Calculated properties

Ge₂Se₃ (space group P2₁/c) by r²SCAN → density 4.66 g/cm³, energy above competing phases 41 meV/atom, cohesive energy 3.31 eV/atom
chalcopyrite-ordered Ga₂SbAs by HSE06+D3 → net magnetic moment 0.0 μB/atom